Simulation summary

Ti₄RhIr in P4/mmm, #123 was studied in r2SCAN meta-GGA, where its interband ε2 (3 eV) equals 16 and its interband ε2 (5 eV) equals 12.
Within r2SCAN meta-GGA, Ca₂Ag₂Zn₃ in C2/m, #12 is found to have a width of hyperbolic range of 0.00 eV and a mean interband ε2 from 800 to 2500 nm of 44.